At the EV93 level, Sn substituting for Sb in YGa2Sb (P4/mmm) (1 in 8) shows a density of states within about 0.4 eV of the Fermi energy of 0.386 states/eV per atom.

According to GGA-PBEsol, Ni substituting for Pd (site 2 of 2) in Ca2Pd (P31m) (1 in 9) has a density of states within about 0.4 eV of the Fermi energy of 0.474 states/eV per atom.

According to GGA-PBEsol, W incorporated on the Nb sublattice (WNb) in ZrTaNb2 (P4/mmm, #123) (5% W doping) has a density of states within about 0.4 eV of the Fermi energy of 1.449 states/eV per atom.

According to HISS, Hf2Pt9Bi (P4/mmm, #123) has a density of states within about 0.4 eV of the Fermi energy of 0.257 states/eV per atom.

According to mBEEF, CaMgZn2Al2 (P-3m1, #164) has a density of states within about 0.4 eV of the Fermi energy of 0.366 states/eV per atom.

At the BEEF-vdW level, delta-Ni2Al3 (P-3m1) shows a density of states within about 0.4 eV of the Fermi energy of 0.296 states/eV per atom.

At the GGA-PBEsol level, Zn incorporated on the Co sublattice (ZnCo) in Zr3Co4Ge4 (C2/m, #12) (1/12 substitution) (remark: doubtful: it relaxed to a cell whose proportions differ from the given one's by over 8%) shows a density of states within about 0.4 eV of the Fermi energy of 0.666 states/eV per atom.

According to HSE, Pd incorporated on the Ti sublattice (PdTi) in NiAs-type TiSe (1/18 substitution) has a density of states within about 0.4 eV of the Fermi energy of 0.477 states/eV per atom.

At the GGA-PBEsol level, a neutral interstitial C atom (C_i) in BaMg2PtAu (I4mm, #107) (25 atoms per supercell) shows a density of states within about 0.4 eV of the Fermi energy of 0.412 states/eV per atom.

According to GGA-PBEsol, B incorporated on the O sublattice (BO) in Y6In2CO (Fm-3m, #225) (1/4 substitution) has a density of states within about 0.4 eV of the Fermi energy of 0.377 states/eV per atom.

At the HISS level, neutral antisite Sb on the Te sublattice (SbTe) (site 2 of 3) in La2SbTe3 (P4/nmm, #129) (24 atoms per supercell) shows a density of states within about 0.4 eV of the Fermi energy of 0.245 states/eV per atom.

At the r²SCAN+D3(BJ)-ATM level, a neutral vacancy on the Pt sublattice (VPt) (12-fold site) in Pt5SnSb (P4/mmm, #123) (28 atoms per supercell) shows a density of states within about 0.4 eV of the Fermi energy of 0.320 states/eV per atom.

At the SCAN level, Nb3In (Pm-3n) shows a density of states within about 0.4 eV of the Fermi energy of 1.231 states/eV per atom.

At the rMS-RPBEl level, Ti incorporated on the Nb sublattice (TiNb) (14-fold site) in Nb6CP2 (C2/m, #12) (1/18 substitution) shows a density of states within about 0.4 eV of the Fermi energy of 0.440 states/eV per atom.

According to HSE, Sr3Mg2 (P4/mbm, #127) has a density of states within about 0.4 eV of the Fermi energy of 0.883 states/eV per atom.

According to HSE, a neutral Y vacancy (4-fold site) in Y3Zn (P4/mmm) (32-atom cell) has a density of states within about 0.4 eV of the Fermi energy of 1.027 states/eV per atom.